Crystal & Space group & Case & Functional & Ionization potential (IP) [eV] \\
\hline
monoclinic Lu$_2$GeO$_5$ & C2/c & (10$\bar{1}$) surface plane & DFT (r2SCAN) & 7.28 \\
monoclinic NaYO$_2$ & C2/c & (001) surface plane & DFT (r2SCAN) & 4.45 \\
BaZrTe3 & Pnma & (101) surface & DFT (r2SCAN) & 4.80 \\
Ag2SnF8 & C2/m & (001) surface & r2SCAN+rVV10 & 7.60 \\
orthorhombic ZnSb & Pbca & (001) surface & DFT (r2SCAN) & 4.67 \\
tetragonal V$_2$SiO$_5$ & I4$_1$/amd & (001) surface plane & DFT (r2SCAN) & 4.68 \\
olivine-type Lu$_2$ZnS$_4$ & - & (101) surface plane & DFT (r2SCAN) & 5.74 \\
perovskite GdGaO$_3$ & - & (121) surface plane & DFT (r2SCAN) & 6.50 \\
monoclinic NaCrP$_2$O$_7$ & C2 & (100) surface plane & r2SCAN+U & 4.98 \\
cubic MgS & F$\bar{4}$3m & (110) surface plane & r2SCAN+rVV10 & 6.61 \\
orthorhombic ScB$_3$O$_6$ & Ibam & (010) surface plane & DFT (r2SCAN) & 7.75 \\
tetragonal MgHgTe$_2$ & I$\bar{4}$2d & (110) surface plane & r2SCAN+rVV10 & 5.61 \\